* PbAs2O6 in P-31m: r2SCAN meta-GGA bulk modulus 131 GPa